Calculated properties

With G₀W₀@HSE06, we obtain for CrMn2SbO6 [R3, no. 146] (start: HSE06) a bandgap from single-shot GW on top of HSE06 of 4.00 eV, a G0W0/HSE06 lowest spin-allowed direct bandgap of 4.26 eV, an exchange splitting of the conduction band minimum from G0W0 on top of HSE06 of 0.00 eV and a VBM spin splitting (G0W0, HSE06 starting point) of 0.00 eV. Calculations on Na2MnSe2 [Ibam] (start: HSE06) with G₀W₀@HSE06 yield a bandgap from single-shot GW on top of HSE06 of 3.86 eV, a G0W0/HSE06 lowest spin-allowed direct bandgap of 3.87 eV, an exchange splitting of the conduction band minimum from G0W0 on top of HSE06 of 0.00 eV and a VBM spin splitting (G0W0, HSE06 starting point) of 0.00 eV.